When Ga₂₅Hf₉In₂ in C2/m (pair in the close arrangement) is calculated with HSE06 hybrid DFT (remark: doubtful: it includes the strain energy of another functional's geometry), the E(pair) − E(isolated defects) is -0.007 eV. We ran BEEF-vdW on Zn substituting for Si in La2Ni2GeSi in P4mm (1 in 4) and found that its substitutional energy is 0.90 eV. We ran mBEEF on substitutional magnesium on the tin site in NiAs-type CuSn (1 out of 16) and found that its D(E) averaged from about 0.4 eV below to about 0.4 eV above EF is 0.317 states/eV per atom. When the (110) face of Ag₃Sc₂ in I4/mmm (d_slab = 4.9 Å) is calculated with HSE06 hybrid DFT (remark: doubtful: it includes the strain energy of another functional's geometry), the surface energy γ is 1.14 J m⁻². When IrLaSn in P31m is calculated with r2SCAN meta-GGA, the a is 7.513 Å and the cell length c is 4.244 Å. When the (100) face of Fe₅Ni₇ in C2/m (d_slab = 15.8 Å) is calculated with WC, the electron work function is 4.44 eV. We ran r2SCAN meta-GGA on Ag₃CuZn₁₂ in P4/mmm and found that its D(E) averaged from about 0.4 eV below to about 0.4 eV above EF is 0.261 states/eV per atom. We ran PBEsol+D3(BJ) on the (100) face of GeHgSe in Pmn2₁ (d_slab = 9.7 Å) and found that its ionization potential (IP) is 4.72 eV. We ran SevenNet-l3i5 (machine-learned potential) on AuCuInIrSc₄ in P2/m and found that its K0 is 80 GPa. When a (001) film of MnSi2 (about 15 Å thick, with Au for the outermost Si) is calculated with WC, the magnetic moment per atom is 0.42 μB per atom. We ran MACE-MPA-0 (machine-learned potential) on Al₆CrFe₄ in Immm and found that its K0 is 109 GPa. When a neutral phosphorus monovacancy in AsIn₂P in P3m1 (36-atom supercell, referenced to the pure elements) is calculated with DFT (PBEsol) (remark: doubtful), the defect formation energy is 2.26 eV. We ran HSE06 hybrid DFT on the (110) face of Ni₂PdSn₄ in C2/m (d_slab = 3.9 Å) and found that its electron work function is 4.55 eV. When Ca₁₀PbSb₅ in C2/m (pair in the close arrangement) is calculated with HSE06 hybrid DFT (remark: doubtful: it includes the strain energy of another functional's geometry), the E(pair) − E(isolated defects) is -0.130 eV. We ran rev-vdW-DF2 on substitutional iridium on the lead site in PbSe₂ in I4/mcm (1 out of 8) and found that its calculated energy gap between occupied and unoccupied states is 0.000 eV. When substitutional bismuth on the titanium site in Ni₄Ti₃ in R-3 (1 out of 12) is calculated with r2SCAN+SOC (remark: doubtful: it includes the strain energy of another functional's geometry), the substitutional energy is 1.53 eV. When the (11-20) surface of BaCa2Zn2Ga2 in R-3m (11.4 Å film) is calculated with HSE06 hybrid DFT, the D(E) averaged from about 0.2 eV below to about 0.2 eV above EF is 0.387 states/eV per atom. We ran HISS on the (010) face of Al₂Y₈Zn in C2/m (d_slab = 7.6 Å) (remark: doubtful: it includes the strain energy of another functional's geometry) and found that its surface energy γ is 1.11 J m⁻². We ran DFT (PBEsol) on a neutral Sc vacancy in Sc2Co6B in Fm-3m (36-atom cell) and found that its D(E) averaged from about 0.4 eV below to about 0.4 eV above EF is 1.118 states/eV per atom, its spin polarization near the Fermi level is -55.49 %, its M_tot per cell is 20.93 μ_B and its maximum site-projected spin moment is 1.126 μ_B. We ran DFT (PBEsol) on the (110) face of Co₂NbSc in P4/mmm (d_slab = 8.6 Å) and found that its D(E) averaged from about 0.2 eV below to about 0.2 eV above EF is 0.942 states/eV per atom, its spin polarization near the Fermi level is 0.03 % and its maximum site-projected spin moment is 0.149 μ_B. When the (110) face of Pd₂RhV₂ in I4/mmm (d_slab = 7.6 Å) is calculated with vdW-DF2, the D(E) averaged from about 0.2 eV below to about 0.2 eV above EF is 1.223 states/eV per atom. We ran rSCAN on KNaO₆Ta₂ in P4/mmm (remark: doubtful: it includes the strain energy of another functional's geometry) and found that its formation energy per atom is -2.94 eV/atom. When the (100) face of CCl₂Eu₂N₂ in C2/m (d_slab = 9.4 Å) is calculated with HSE06 hybrid DFT, the maximum site-projected spin moment is 6.857 μ_B. When the (001) surface of Ti3CuAl2 in P2/m (6.8 Å film) is calculated with DFT (PBEsol), the D(E) averaged from about 0.2 eV below to about 0.2 eV above EF is 1.218 states/eV per atom.